Computed values

Compound & Space group & Theory & Net moment [μB/atom] \\
\hline
TlLa2NbMo2O12 & P4/nbm & r2SCAN & 0.00 \\
rhombohedral lead niobate & R3m & r²SCANh & 0.00 \\
Li2Ca4SbAsO2 & P4/mmm & r²SCAN+rVV10 & 0.00 \\
La2AcPo3 & P-3m1 & r2SCAN & 0.00 \\
YSb3Se6 & P21/c & r²SCANh & 0.00 \\
CaMg2Sb2 & P-3m1 & HSE06 & 0.00 \\
Rh2WO6 & P4_2/mnm & r²SCANh & 0.00 \\
MgPtO3 & R3c & r2SCAN & 0.00 \\
Tl5SrTiNbSe8 & P2_1 & r²SCAN+rVV10 & 0.00 \\
1T-hafnium(IV) sulfide & - & r²SCAN+rVV10 & 0.00 \\
Sn2Sb2Se5 & P-3m1 & r2SCAN & 0.00 \\
nickel(IV) oxide & Fd-3m & r²SCANh & 0.00 \\
ClF & I4mm & r²SCAN+rVV10 & 0.00 \\
NaSrCdAlS4 & Pc & r2SCAN & 0.00 \\
Cu2ZnHfTe4 & P-42m & r²SCAN+rVV10 & 0.00 \\
Ca3Al2Cr3O12 & Ia-3d & r²SCANh & 0.30 \\